Computed values

formula, symmetry, theory, lattice constant a [Å], lattice constant b [Å], lattice constant c [Å]
AsCrSe, Pca21, r2SCAN, 6.119, 6.137, 6.113